First-principles data

[r2SCAN meta-GGA] PaRb3O4 [P2/c]: electron mass (along c) = 5.3 m_e, electron mass (normal to the bc plane) = 26 m_e, electron mass (along b) = 47 m_e
[r2SCAN meta-GGA] Ga2RuLa2Ge4 [I4/mmm]: bulk modulus = 94 GPa